First-principles data

NH<sub>2</sub>(ads) on Mo(321) with an initial acetylacetonate coverage of 1.8 per nm², 1.67 nm² cell, acac: acetylacetonate
functional: rev-vdW-DF2
remark: this method missed its lab check on clean surfaces; the layer has a lower arrangement that the search missed
formation energy (reference species: NH<sub>3</sub>(g), H<sub>2</sub>(g)): -1.66 eV

Si substituting for C close to the interface between Al<sub>2</sub>O<sub>3</sub> and 4H-SiC(0001), 0.5 Å into the 4H-SiC from interface 2, the C face, (000-1), of 4H-SiC against Al2O3, at a site bonded to 1 O + 3 Si, Fermi level at the VBM of 4H-SiC, against Si and graphite
functional: HSE06 hybrid DFT
remark: one site in one model; not checked against measurements
defect formation energy in charge state +2: 0.21 eV
defect formation energy in charge state 0: 0.92 eV

Hf(CH3)2Cp adsorbed on Hf/N-terminated HfN(100)
functional: r2SCAN+rVV10//rev-vdW-DF2
remark: the same calculation in rev-vdW-DF2 missed its lab check
formation energy relative to Hf(s), CH<sub>4</sub>(g) and H<sub>2</sub>(g): 4.37 eV

near-interface In vacancy at Al<sub>2</sub>O<sub>3</sub> on cation-terminated In<sub>0.5</sub>Ga<sub>0.5</sub>As(001), 3.3 Å into the In0.5Ga0.5As from interface 2, the lower cation-terminated (001) face of In0.5Ga0.5As against Al2O3, at a site bonded to 4 As, Fermi level at the VBM of In0.5Ga0.5As, against tetragonal In
functional: HISS
remark: one site in one model; includes a wider rearrangement of the stack; the defect moves or rebonds away from this site; a hybrid's energy for a metal is a doubtful reference; not checked against measurements
defect formation energy in charge state 0: 2.94 eV
defect formation energy in charge state -1: 2.96 eV

CHC(O)CCHCHC* on Pt(111)
functional: r2SCAN+rVV10//rev-vdW-DF2
remark: the same calculation in rev-vdW-DF2 missed its lab check
formation energy (gas-phase references: CH<sub>4</sub>, H<sub>2</sub>O, H<sub>2</sub>): 7.85 eV

adsorbed HCOO on Ru(0001) with preadsorbed PF<sub>3</sub> at 2.9 per nm², 1.02 nm² cell
functional: optB88-vdW//rev-vdW-DF2
remark: the same calculation in rev-vdW-DF2 missed its lab check on clean surfaces
formation energy (gas-phase references: H<sub>2</sub>O, CH<sub>4</sub>, H<sub>2</sub>): 0.44 eV
change in adsorption energy relative to the clean surface (positive = weaker binding): -0.10 eV

Ge_Hf near the a-HfO<sub>2</sub>/a-SiO<sub>2</sub> interface, 0.1 Å into the amorphous HfO2 from interface 2, at a site bonded to 7 O, Fermi level at the VBM of amorphous HfO2, against Ge and hcp Hf
functional: HISS
remark: one site in one model; not converged with the cell's size; a hybrid's energy for a metal is a doubtful reference; not checked against measurements
defect formation energy in charge state +1: 6.46 eV

O vacancy near the interface of HfO2/SiO2 on Si(001) (model 2), 3.1 Å into the amorphous HfO2 from interface 3, the second interface of SiO2 with HfO2, at a site bonded to 3 Hf, Fermi level at the VBM of Si, against O2 molecules
functional: r2SCAN meta-GGA
remark: one site in one model; a nearby site is lower; a lower state of another sort isn't counted; includes a wider rearrangement of the stack; not converged with the cell's size; a lower structure may be missing; not checked against measurements
defect formation energy in charge state +2: 4.70 eV